DFT results

Cl8 Ga2 V1 in C2/c, no. 15 / r2SCAN+U+rVV10 / average volume of gallium atoms by Bader partitioning: 10.9 Å3 / average volume of vanadium atoms by Bader partitioning: 11.4 Å3 / average volume of chlorine atoms by Bader partitioning: 30.3 Å3
C2H2K2N8O5 in Pnna, no. 52 / r2SCAN+rVV10 shifted to the HSE06 gap / calculated optical absorption onset relative to Eg: 0.06 eV / direct absorption edge (α = 10 μm⁻¹): 3.69 eV / coefficient of direct absorption for 589 nm light: 0.00 per μm / ideal solar cell efficiency for a 0.5 μm thick absorber with direct absorption only: 10.8 %
YCu6O8Cl in Fm-3m / r2SCAN / saturation magnetization: 0.12 T / spin polarization P at the Fermi energy: 97 %
Al1 B1 La2 Pt6 in I4mm, no. 107 / r2SCAN / atomic volume: 18.2 Å³ per atom
Cs1 Fe1 La1 S3 in P2_1/m, no. 11 / r2SCAN+rVV10 / hole eff. mass (b direction): 3.3 m_e
Ta3Nb4Au2 in C2/m / r2SCAN / bulk modulus B0: 193 GPa
P3 Sc2 Y1 in Immm, no. 71 / r2SCAN / ρλ product along the least favorable axis: 62.6 ×10⁻¹⁶ Ω m²
Ca1 F6 Ni1 Rb2 in Fm-3m, no. 225 / r2SCAN+U / net magnetic moment μ: 0.00 Bohr magnetons per atom
Cr1 Na1 O8 Se2 in C2/m, no. 12 / r2SCAN shifted to the HSE06 gap / static refractive index n(0): 1.76 / ε∞: 3.11 / real refractive index (589 nm): 1.79 / static electronic birefringence: 0.031 / birefringence value (Δn) at λ = 589 nm: 0.030 / Abbe number Vd: 43
Rb2PaI2Br4 in I4/mmm / r2SCAN+rVV10 / largest on-site spin moment (sphere-integrated): 0.96 μB
Hg3SbBr3 in Pm / r2SCAN with spin–orbit coupling / r2SCAN+SOC band gap: 0.72 eV
K3ScNp2Te6 in C2/m / r2SCAN+rVV10 / hole eff. mass (b direction): 1.1 m_e / hole effective mass at 9° from the a axis: 2.1 m_e / valence-band hole effective mass at an angle of 9° to the reciprocal axis c*: 5.3 m_e